Calculated properties

Task: estimate the HSE06 result for a Si-site vacancy close to the SiO2/4H-SiC interface, model 3 with SiO2 on both polar faces (0.6 Å into 4H-SiC from interface 1, the Si face (0001) against SiO2, site bonded to 3 C + 1 O) (remark: one site in one model; the defect moves or rebonds away from this site; its rebonding leaves an atom further out short of a bond).
Answer: net spin moment (charge state +2) 0.00 μB and shortest distance across the vacancy, O-C (charge state +2) 1.23 Å

Q: What does r2SCAN give for an extra Ni atom in amorphous SiOₓ with x = 1.75 (defect charge 0, ensemble average over cells) (remark: the glass is a bond-switching model)?
A: The net spin moment (at the start of migration) is 0.0 μB, the distance from Ni to its nearest atom (at the start of migration) is 1.98 Å and the strain energy of the glass (at the start of migration) is 2.52 eV.

Q: What does RPBE-D3(0) on r²SCAN+rVV10 geometries give for one B atom on free-standing monolayer h-BN with a 21.8° tilt boundary of pentagons and heptagons, with B-B bonds (site reached on arriving from above, the relaxed defect's two sides being inequivalent and one designated upper) (remark: bonds of the sheet break open)?
A: The net spin moment is 1 μB.

Task: estimate the HSE06 result for MoSi2N4 (monolayer, freestanding) with C in place of one inner N atom (remark: a carrier spreads over the cell; such sites, shapes and spins missed their lab check).
Answer: net spin moment (charge 0) 1 μB, distance from the C atom to its nearest neighbour, Si (charge 0) 1.79 Å and Bader charge of the C atom (charge 0) -1.67 e

Q: What does HSE06 give for an O vacancy decorated with H and F near the interface of amorphous SiO2 on amorphous InGaZnO4 (distance from interface 1 into the amorphous SiO2: 1.6 Å) (remark: one site in one model)?
A: The net spin moment (charge state 0) is 0.00 μB.

Task: estimate the HSE06 result for Al_Ga near the a-Al2O3/a-InGaZnO4 interface (layer: amorphous InGaZnO4, distance from interface 1: 2.2 Å, bonded atoms: 5 O) (remark: one site in one model).
Answer: net spin moment (charge state 0) 0.00 μB, length of the Al atom's shortest bond, to O (charge state 0) 1.743 Å and intrinsic atomic orbital (IAO) charge of the Al atom (charge state 0) 1.17 e

Q: What does HSE06 give for interstitial O near the interface of amorphous HfO2 on amorphous SiO2 (3.4 Å into the amorphous HfO2 from interface 2, bonded to 2 O at charge +2, bonded to 4 Hf at charge -2) (remark: one site in one model)?
A: The net spin moment (charge state -1) is 1 μB, the length of the O atom's shortest bond, to Hf (charge state -1) is 2.105 Å, the intrinsic atomic orbital (IAO) charge of the O atom (charge state -1) is -0.56 e and the largest Hirshfeld spin of one atom, on O (charge state -1) is 0.58 μB.

Task: estimate the HSE06 result for vacant O site near the boundary between non-crystalline La2O3 and non-crystalline HfO2 (site with 3 Hf and 1 La neighbors in amorphous HfO2, 0.4 Å away from interface 2) (remark: one site in one model).
Answer: net spin moment (charge state -1) 1 μB, shortest distance across the vacancy, Hf-Hf (charge state -1) 3.14 Å and largest Hirshfeld spin of one atom, on Hf (charge state -1) 0.30 μB

Q: What does HSE06 give for C on Ga's site with added H near the interface of Al2O3 on GaN(0001) (3.3 Å into the GaN from interface 1, the Ga face, (0001), of GaN against Al2O3) (remark: one site in one model)?
A: The net spin moment (charge state 0) is 0.00 μB.

Task: estimate the HSE06 result for interstitial In atom in the vicinity of the a-Al2O3/a-InGa3Zn2O8 interface (2.8 Å into the amorphous InGa3Zn2O8 from interface 1, bonded to 6 O at charge +3, bonded to 1 Ga + 3 O at charge +1) (remark: one site in one model).
Answer: net spin moment (charge state +2) 1 μB, length of the In atom's shortest bond, to O (charge state +2) 2.170 Å, intrinsic atomic orbital (IAO) charge of the In atom (charge state +2) 0.93 e and largest Hirshfeld spin of one atom, on In (charge state +2) 0.32 μB

Task: estimate the HSE06 result for N on Si's site near the interface of pseudomorphic Si0.75Ge0.25 on Si(001) (Δz = 0.3 Å into Si from interface 1, site with coordination 4 (all Si)) (remark: one site in one model).
Answer: net spin moment (charge state 0) 1 μB, length of the N atom's shortest bond, to Si (charge state 0) 1.831 Å, intrinsic atomic orbital (IAO) charge of the N atom (charge state 0) -0.96 e and largest Hirshfeld spin of one atom, on Si (charge state 0) 0.48 μB

Task: estimate the RPBE-D3(0) on r²SCAN+rVV10 geometries result for one H atom on free-standing monolayer h-BN with a Stone-Wales defect (the relaxed defect's two sides differ, and one is called the upper, at its deepest site) (remark: bonds of the sheet break open; new bonds form within the sheet; the atom heals the defect).
Answer: net spin moment 1 μB

Task: estimate the HSE06 result for interstitial H near SiO2 on polar Al0.25Ga0.75N faces (3.6 Å deep in a-SiO2 beyond interface no. 1 (metal-polar Al0.25Ga0.75N(0001)), attached to 1 O at charge state +1, to 1 Si at charge state -1) (remark: one site in one model; the defect moves or rebonds away from this site).
Answer: net spin moment (charge state -1) 0.00 μB, length of the H atom's shortest bond, to Si (charge state -1) 1.468 Å and intrinsic atomic orbital (IAO) charge of the H atom (charge state -1) -0.19 e

Task: estimate the HSE06 result for W on Si's site near the interface of SiO2 on Si(001) (model 3) (layer: amorphous SiO2, distance from interface 2: 1.4 Å, bonded atoms: 4 O) (remark: one site in one model).
Answer: net spin moment (charge state 0) 0.00 μB, length of the W atom's shortest bond, to O (charge state 0) 1.849 Å and intrinsic atomic orbital (IAO) charge of the W atom (charge state 0) 1.40 e

Task: estimate the HSE06 result for O interstitial near the interfaces of ZrO2 on SiO2 on Si(001) (in amorphous SiO2, 0.9 Å from interface 1 (SiO2 on the top Si(001) surface), bonded to 2 Si for q = +1 and 2 Si for q = -2) (remark: one site in one model; its rebonding leaves an atom further out short of a bond; the defect moves or rebonds away from this site).
Answer: net spin moment (charge state -1) 1 μB, length of the O atom's shortest bond, to Si (charge state -1) 1.613 Å, intrinsic atomic orbital (IAO) charge of the O atom (charge state -1) -0.92 e and largest Hirshfeld spin of one atom, on Si (charge state -1) 0.42 μB

Q: What does HSE06 give for In_P near the Al2O3/In-terminated InP(001) interface (7.8 Å into the InP from interface 2, the lower cation-terminated (001) face of InP against Al2O3, at a site bonded to 4 In) (remark: one site in one model)?
A: The net spin moment (charge state +3) is 1 μB, the length of the In atom's shortest bond, to P (charge state +3) is 2.866 Å, the intrinsic atomic orbital (IAO) charge of the In atom (charge state +3) is 0.19 e and the largest Hirshfeld spin of one atom, on In (charge state +3) is 0.26 μB.